Simulation summary

ThReCo (Imma, No. 74)
functional: r2SCAN
formation energy: -0.1 eV per atom

MgTi4N4 (I4/m, No. 87)
functional: r2SCAN
formation energy: -1.6 eV per atom

Sr4TiTa3O12 (Cmmm, No. 65)
functional: r2SCAN
formation energy: -3.2 eV per atom

LaFeC (P42/mmc, No. 131)
functional: r2SCAN
formation energy: -0.1 eV per atom